First-principles data

At the DFT-r2SCAN level, K₅Co₈S₁₀ (space group P1, #1) shows a total magnetic moment per atom of 0.22 μB per atom. According to DFT-r2SCAN, CrThS₃ (space group Pnma, #62) has a total magnetic moment per atom of 0.00 μB per atom. At the TASK level, sodium tetrafluoroaluminate (space group Cmcm, #63) shows a calculated E_g^dir − E_g (TASK) of 0.00 eV. According to DFT-PBE, calcium iridate (space group Cmcm, #63) has a modulus of rigidity (G) of 69 GPa and a Young's modulus E of 180 GPa. According to r²SCAN+rVV10, RbBi₂CuTe₂Se₂ (space group Cmcm, #63) has a volume of 30.6 A^3/atom. According to DFT-PBE, lead iodide (space group P4/mmm, #123) has a total magnetic moment per atom of 0.00 μB per atom. At the PBE+U level, KCr₂OF₅ (space group P4/mmm, #123) shows a volume of 13.5 A^3/atom. According to DFT-PBE, ordered Cs₃GdI₂.₅Cl₃.₅ (space group P1, #1) has a largest atomic magnetic moment of 6.88 μB, a saturation magnetization of 0.16 T and an energy of the lowest non-ferromagnetic order relative to the ferromagnetic state of 0.0 meV per magnetic atom. At the DFT-r2SCAN level, Na₂B₂Te₃O₁₃ (space group P1, #1) shows a formation energy of -1.52 eV atom⁻¹. According to DFT-r2SCAN, PdPb₂ (space group I4/mcm, #140) has a formation energy of -0.22 eV atom⁻¹. At the DFT-PBE level, YbPt₃ (space group Pm3̄m, #221) shows a ρ_calc of 18.21 g/cm3, an energy relative to competing phases of 63 meV atom⁻¹, a crystal binding energy relative to isolated atoms of 5.32 eV atom⁻¹ and a DOS(E_F) of 2.80 per eV per atom. According to a study of an altermagnet's splitting in HSE06 (with r²SCAN+U+rVV10's k-mesh correction), Mn₂CrBr₂Cl₄ (space group Pnnm, #58) has a mean altermagnetic spin-splitting energy calculated with the HSE06 hybrid functional of 0.168 eV.